HSE12s gives SrPt2Si [P6222] a near-Fermi-level density of states (DOS, window half-width ≈ 0.4 eV) of 0.305 states/eV per atom.
HSE06 hybrid DFT gives TiCo2Al3 [P4/mmm, #123] a near-Fermi-level density of states (DOS, window half-width ≈ 0.4 eV) of 0.348 states/eV per atom.
MS-B86bl predicts that Nb replacing Ta in Hf2TaMoSi2 [Pmc2_1, #26] (1 in 4) has a near-Fermi-level density of states (DOS, window half-width ≈ 0.4 eV) of 0.300 states/eV per atom.
mBEEF gives W replacing Mo in V2Mo2Al3 [R-3m, #166] (1 in 8) a near-Fermi-level density of states (DOS, window half-width ≈ 0.4 eV) of 0.602 states/eV per atom.
HSE06 hybrid DFT predicts that a neutral N interstitial in Ti6VSb2 [P-62m, #189] (27-atom cell) has a near-Fermi-level density of states (DOS, window half-width ≈ 0.4 eV) of 0.611 states/eV per atom.
DFT (PBEsol) predicts that Sr2IrRhO8 [C2, #5] has a near-Fermi-level density of states (DOS, window half-width ≈ 0.4 eV) of 0.776 states/eV per atom and an energy relative to the composition-weighted average of SrIrO4 and SrRhO4 in their C2/c forms of -10.23 meV atom⁻¹.
HSE06 hybrid DFT gives a neutral Ti-on-Pt antisite defect in Ti2PtNiAl2 [P-6m2, #187] (36-atom cell) a near-Fermi-level density of states (DOS, window half-width ≈ 0.4 eV) of 0.516 states/eV per atom.
DFT (PBEsol) predicts that Cu replacing vanadium in B2 VRu (1 in 16) has a near-Fermi-level density of states (DOS, window half-width ≈ 0.4 eV) of 1.281 states/eV per atom.
DFT (PBEsol) predicts that a neutral Sr-site vacancy in SrLa2Ag [P4mm, #99] (32-atom cell) has a near-Fermi-level density of states (DOS, window half-width ≈ 0.4 eV) of 1.173 states/eV per atom.
HSE06 hybrid DFT gives a neutral Al-on-Mn antisite defect in MnCo2Al3 [P4/mmm, #123] (24-atom cell) a near-Fermi-level density of states (DOS, window half-width ≈ 0.4 eV) of 0.270 states/eV per atom, a degree of spin polarisation around E_F of -10.78 %, a net spin magnetic moment per cell of 15.86 Bohr magnetons and a largest single-site spin moment (m_max) of 3.571 Bohr magnetons.
HSEsol predicts that a neutral Mg vacancy (next to 1 Ga, 3 Mg and 12 Zn) in Mg3Zn8Ga [Cm] (36-atom cell) has a near-Fermi-level density of states (DOS, window half-width ≈ 0.4 eV) of 0.261 states/eV per atom.
r2SCAN+D3(BJ)-ATM predicts that a neutral N-on-C antisite defect (site 2 of 2) in Hf5C4N [C2/m, #12] (30-atom cell) has a near-Fermi-level density of states (DOS, window half-width ≈ 0.4 eV) of 0.165 states/eV per atom.